Simulation summary

RPBE on rescaled r2SCAN geometries predicts that boron trapped by the molybdenum vacancy in molybdenum mononitride (MoN) (Pnma, #62) (remark: not checked against measurements) has a log₁₀ c_v for 50% B trapping at 100 °C (c_v in vacancies per host atom) of -31.2, a log₁₀ c_v for 50% B trapping at 400 °C (c_v in vacancies per host atom) of -17.2 and a log₁₀ c_v for 50% B trapping at 800 °C (c_v in vacancies per host atom) of -10.6.

r2SCAN+rVV10 on rescaled r2SCAN geometries predicts that the B–vacancy complex in niobium (Nb) (Im-3m, #229) (remark: not checked against measurements) has a log₁₀ c_v for 50% B trapping at 100 °C (c_v in vacancies per host atom) of -23.0, a log₁₀ c_v for 50% B trapping at 400 °C (c_v in vacancies per host atom) of -13.6 and a log₁₀ c_v for 50% B trapping at 800 °C (c_v in vacancies per host atom) of -9.3.

RPBE on rescaled r2SCAN geometries gives B trapped at a vacancy of Zr in ZrN (Fm-3m) (remark: not checked against measurements) a log₁₀ c_v for 50% B trapping at 100 °C (c_v in vacancies per host atom) of -18.8, a log₁₀ c_v for 50% B trapping at 400 °C (c_v in vacancies per host atom) of -10.5 and a log₁₀ c_v for 50% B trapping at 800 °C (c_v in vacancies per host atom) of -6.7.

RPBE on rescaled r2SCAN geometries gives boron trapped by the silicon vacancy in palladium silicide (Pd2Si) (P-62m, #189) (the lowest of the inequivalent Si sites) (remark: not checked against measurements; includes the vacancy's move to another kind of site) a log₁₀ c_v for 50% B trapping at 100 °C (c_v in vacancies per host atom) of -18.9, a log₁₀ c_v for 50% B trapping at 400 °C (c_v in vacancies per host atom) of -10.6 and a log₁₀ c_v for 50% B trapping at 800 °C (c_v in vacancies per host atom) of -6.8.